DFT results

r2SCAN run on Ge7C (P3m1), In on the Ge site (InGe) (site 5 of 7), 1-in-28 replacement finished: density of states within about 0.4 eV of the Fermi level = 0.138 states/eV per atom
PBEsol run on SrHfPt2Bi2 (R3m) finished: density of states within about 0.4 eV of the Fermi level = 0.227 states/eV per atom
r2SCAN run on HfTaNbC3 (hafnium tantalum niobium carbide) (I4mm), neutral O at an interstitial site (O_{i}), 30-atom supercell finished: density of states within about 0.4 eV of the Fermi level = 0.263 states/eV per atom
PBEsol run on intermetallic PdCuIn4 (I422) finished: density of states within about 0.4 eV of the Fermi level = 0.396 states/eV per atom
PBEsol run on NbC (niobium carbide) (I4/mmm), neutral N at an interstitial site (N_{i}), biaxially strained by +1.6% in the (001) plane, cell of 32 atoms finished: density of states within about 0.4 eV of the Fermi level = 0.339 states/eV per atom
PBEsol run on HfZrC2 (R-3m), neutral Hf vacancy, 32-atom cell finished: density of states within about 0.4 eV of the Fermi level = 0.292 states/eV per atom
PBEsol run on Co2ZrSi2 (cobalt zirconium silicide) (I4/mmm), Fe on the Co site (FeCo), 10% Fe-doped finished: density of states within about 0.4 eV of the Fermi level = 0.577 states/eV per atom
PBEsol run on Re2MoO9 (rhenium molybdenum oxide) (Cmmm), neutral Re vacancy defect (VRe), 24-atom supercell finished: density of states within about 0.4 eV of the Fermi level = 0.311 states/eV per atom